DFT results

HSE06 gives Cu$_2$MgAl$_3$PS$_5$ (No. 115) a theoretical band-gap energy of 2.76 eV.

r2SCAN predicts that ZrTi3O8 (C2/c) has a ΔE$_f$ of -3.40 eV atom⁻¹.

r2SCAN predicts that inverse spinel magnesium gallium oxide (No. 74) (elements: metals) has an energy cost of the most favourable interchange of two atoms of different species of 0.07 eV.

r2SCAN gives the Fe-Ga compound Fe$_3$Ga$_2$ (No. 166) a total magnetic moment per atom of 1.50 μB per atom.

r2SCAN gives the hafnium tantalum oxide HfTa$_9$O$_{25}$ (No. 2) a theoretical band-gap energy of 0.00 eV.

r2SCAN+D4 gives the (100) surface of Ge2Si5H2 (Cmcm) a surface energy γ of 0.10 J/m².

r2SCAN predicts that the (211) surface of RuIr3O8 (Immm) has a surface energy γ of 1.90 J/m².

r2SCAN+rVV10 predicts that Rh2SnAs (P21/m) has a modulus of rigidity of 73 GPa and a modulus of elasticity in tension of 192 GPa.

r2SCAN+U+rVV10 predicts that Mn(SeO$_3$)(SeO$_4$) (No. 147) has an atomic volume of 12.8 Å3/atom.

r2SCAN, without spin-orbit coupling, averaged at 300 K, over all directions predicts that Ba3As2S6 (R3c) has an avg. m$_h$* of 2.24 m_e.

DD-r2SCANH with spin-orbit coupling gives CsCu3Ge4Si3S12 (P-43n) a difference between the lowest direct and fundamental band gaps (E$_{dir}$ − E$_g$) in DD-r2SCANH of 0.02 eV.

BEEF-vdW predicts that the scandium zirconium tungsten nitride Sc$_3$Zr$_7$W$_2$N$_{12}$ (No. 12) (compare: mixture) has a BEEF-vdW formation energy of -1.450 eV atom⁻¹, a BEEF-vdW ensemble standard deviation of the formation energy of 0.232 eV atom⁻¹, a spread in the energy relative to the mixture of competing phases of 33 meV/atom and an ensemble probability of stability against decomposition into its competing phases of 3 %.

DD-r2SCANH with spin-orbit coupling predicts that Li$_8$Ba$_3$Ca$_3$Si$_4$N$_{12}$ (No. 3) has a theoretical band-gap energy of 3.70 eV.

r2SCAN gives the neodymium copper germanide NdCuGe (No. 194) a bulk elastic modulus of 90 GPa.

r2SCAN+rVV10 gives MgIn$_2$Te$_4$ (magnesium indium telluride) (No. 112) a ΔE$_f$ of -0.60 eV atom⁻¹.

r2SCAN gives the (10-14) surface plane of scandium zirconium carbide ScZrC$_2$ (No. 166) a surface energy γ of 1.59 J/m².

G0W0@r2SCAN (with r2SCAN's spin-orbit coupling added) gives wulfenite (PbMoO4) (I41/a) a minimum vertical band gap from one-shot GW with spin-orbit coupling of 4.26 eV and a theoretical G₀W₀+SOC gap difference E$_g$(direct) − E$_g$(fundamental) of 0.14 eV.

r2SCAN predicts that Sc2Zr2GeS8 (C2/m) has a bulk elastic modulus of 42 GPa.

r2SCANh gives PdTi$_7$Si$_{16}$O$_{48}$ (No. 3) an atomic volume of 11.5 Å3/atom.

the study of a defect in DD-RSH-CAM (with r2SCAN+rVV10's lattice and size correction) predicts that the point defect H$_{\mathrm{i}}$ in MgInO(PO$_4$) (No. 62) has a H$_i$ donor transition level below the CBM, calculated with DD-RSH-CAM of 1.52 eV, a defect acceptor level above the VBM (DD-RSH-CAM) of 5.81 eV, a DD-RSH-CAM energy separation between the deepest defect level and the nearer of the VBM and CBM of 1.52 eV and a DD-RSH-CAM defect formation energy of the +1 hydrogen interstitial at the valence band edge (relative to gaseous H$_2$) of -3.64 eV.

r2SCAN predicts that LiInO$_2$ (lithium indate) (No. 12) has a ΔE$_f$ of -1.94 eV atom⁻¹.

r2SCAN predicts that the (010) surface plane of Co$_2$OsGe$_2$As$_4$ (No. 14) (without spin polarization) has a surface energy γ of 1.36 J/m².

HSE06 predicts that AgPbBiO$_2$Te (No. 129) has a theoretical band-gap energy of 0.79 eV.

r2SCAN+rVV10 predicts that the lanthanum titanium oxide La$_2$Ti$_3$O$_9$ (No. 12) has a total magnetic moment per atom of 0.00 μB per atom.

the study of adsorption in BEEF-vdW (on RPBE's structures) gives the (0001) surface of Ti2CS (P63/mmc) (slab: large) a BEEF-vdW error estimate for E$_{ads}$(H) of 0.15 eV.

Measurements on SiC (R3m) find a band gap of 2.86 eV (21R, exciton energy gap, at 4.2 or 6 K). HSE06 predicts that 21R-carborundum has a theoretical band-gap energy of 2.73 eV.

HSE06 gives the bismuth copper oxide Bi$_2$Cu$_4$O$_5$ (No. 5) a theoretical band-gap energy of 1.65 eV.

r2SCAN predicts that RaGeO$_3$ (No. 166) has an energy separation to the next conduction band at the CBM of 3.42 eV, a minimum splitting between the top two valence bands near the VBM of 0.14 eV, a hole effective mass in the lightest direction of 3.59 m_e, an effective hole mass m$_h$* along the direction of largest mass of 3.76 m_e, an energy separation between the VBM and the opposite-spin valence band edge of 0.00 eV and a VB1–VB2 splitting at the VBM of 0.32 eV.

PBEsol gives L12 hafnium trialuminide (No. 221) a modulus of rigidity of 68 GPa and a modulus of elasticity in tension of 169 GPa.

r2SCAN gives Ba$_4$Pt$_4$CdZn$_2$In (No. 16) a ΔE$_f$ of -0.68 eV atom⁻¹.

r2SCAN predicts that the (010) surface plane of Na$_2$Y$_2$B$_2$TeO$_{10}$ (No. 14) (on: anion) has an E$_{ads}$(H) on an anion of 0.17 eV.

r2SCAN gives Ag$_2$Hg$_2$SiSe$_3$S$_2$ (No. 5) a ΔE vs. competing phases of 40 meV/atom.